First-principles data

V2KF5 [No. 44] / r2SCAN+U / largest altermagnetic splitting between spin-up and spin-down bands 0.06 eV / mean altermagnetic spin-splitting energy ⟨ΔE⟩ 0.006 eV / E(lowest non-altermagnetic order) − E(lowest altermagnetic order) 3.9 meV per magnetic atom
W3BC [Cmcm] / r2SCAN / calculated density 16.39 g/cm³ / formation energy ΔE_cp relative to the most competing phases 83 meV atom⁻¹ / atomisation energy per atom 7.69 eV atom⁻¹ / density of states at the Fermi energy 0.37 per eV per atom
V2O3F2 [No. 65] / r2SCAN+rVV10 / mean atomic volume 11.9 Å^3/atom
Mn2VF6 [P42/mnm] / r2SCAN / magnetic moment per atom 0.00 μB per atom
Ir3La8Si3 [No. 146] / PBE / mean atomic volume 27.4 Å^3/atom
Be3Ni3Co2W4 [No. 38] / r2SCAN / calculated density 12.84 g/cm³ / formation energy ΔE_cp relative to the most competing phases 115 meV atom⁻¹ / atomisation energy per atom 5.67 eV atom⁻¹ / density of states at the Fermi energy 0.65 per eV per atom
Li5AsTe [No. 166] / r2SCAN+rVV10 / calculated density 3.01 g/cm³ / atomisation energy per atom 2.91 eV atom⁻¹
CuTi4P3 [No. 162] / PBEsol / calculated bandgap 0.00 eV
Dy2S3 [No. 167] / r2SCAN / calculated density 5.55 g/cm³ / formation energy ΔE_cp relative to the most competing phases 21 meV atom⁻¹; vs expt.: Dy2S3 (monoclinic, P21/m): density 6.08 g/cm³ (298 K)
Fe2CuSr3O8 [No. 123] / r2SCAN / mean atomic volume 12.3 Å^3/atom
Cu2MgTe2 [P-3m1] / r2SCAN / calculated density 6.19 g/cm³ / formation energy ΔE_cp relative to the most competing phases 113 meV atom⁻¹ / atomisation energy per atom 3.16 eV atom⁻¹
Si2O7B2 [No. 9] / r2SCAN / calculated density 2.49 g/cm³ / formation energy ΔE_cp relative to the most competing phases 51 meV atom⁻¹ / atomisation energy per atom 6.53 eV atom⁻¹
ordered K0.5Na0.5MoO3 [No. 225] / PBE / K_0 191 GPa
Rb3Sb2Br9 [No. 164] / r2SCAN / calculated density 3.89 g/cm³ / formation energy ΔE_cp relative to the most competing phases 14 meV atom⁻¹ / atomisation energy per atom 2.67 eV atom⁻¹
SeO2 [No. 57] / r2SCAN+rVV10 / enthalpy of formation -0.72 eV atom⁻¹; vs expt.: SeO2 (P42/mbc): formation enthalpy -56.36 kcal/mol (291 K)
MoNa3O3F3 [No. 146] / DD-r2SCANH with spin-orbit coupling / calculated bandgap 8.06 eV
Li4CuF7 [F-43m] / r2SCAN / magnetic moment per atom 0.00 μB per atom
NiAs-type NiTe / r2SCAN (remark: the magnetic order is undecided) / maximum atomic magnetic moment μ_max 0.46 μB / magnetisation μ_0M 0.00 T / magnitude of the spin polarization at the Fermi level 0.0 % / energy of the lowest non-ferromagnetic order relative to the ferromagnetic state -2 meV per magnetic atom
B2 ZnPd, treated as non-magnetic / r2SCAN / enthalpy of formation -0.58 eV atom⁻¹
CrInCl3 [No. 9] / r2SCAN+U+rVV10 / magnetic moment per atom 0.00 μB per atom
SnV2TiH2 [No. 40] / r2SCAN / calculated density 6.62 g/cm³ / atomisation energy per atom 3.97 eV atom⁻¹ / density of states at the Fermi energy 0.28 per eV per atom
RhMnSi [No. 62] / r2SCAN / maximum atomic magnetic moment μ_max 3.76 μB / magnetisation μ_0M 1.07 T / magnitude of the spin polarization at the Fermi level 7 % / energy of the lowest non-ferromagnetic order relative to the ferromagnetic state 4 meV per magnetic atom
clinoenstatite-type MgGeO3 / r2SCAN / magnetic moment per atom 0.00 μB per atom
WCa2PN5 [No. 26] / G0W0 from r2SCAN, before the exciton / calculated E_g (G0W0, no excitonic correction) 1.80 eV
Hf2CrRb2O6 [No. 12] / r2SCAN (remark: the magnetic order is undecided) / magnetic moment per atom 0.36 μB per atom
HgIBr [No. 31] / r2SCAN+D4 / calculated density 6.01 g/cm³ / formation energy ΔE_cp relative to the most competing phases 35 meV atom⁻¹
HfEuO3 [No. 167] / PBE / magnetic moment per atom 0.00 μB per atom
Sc2IrHg [Fm-3m] / PBE / magnetic moment per atom 0.00 μB per atom
OsV6Nb [No. 200] / r2SCAN / calculated density 8.69 g/cm³ / atomisation energy per atom 5.41 eV atom⁻¹ / density of states at the Fermi energy 0.96 per eV per atom
Sc3NiSi6 [Amm2] / r2SCAN / mean atomic volume 16.2 Å^3/atom
CaMn2O8H8 [No. 88] / r2SCAN+U+rVV10 / calculated density 3.10 g/cm³ / formation energy ΔE_cp relative to the most competing phases 4 meV atom⁻¹
GdLiO2 [No. 166] / PBE / maximum atomic magnetic moment μ_max 6.78 μB / magnetisation μ_0M 0.00 T / energy of the lowest non-ferromagnetic order relative to the ferromagnetic state -10 meV per magnetic atom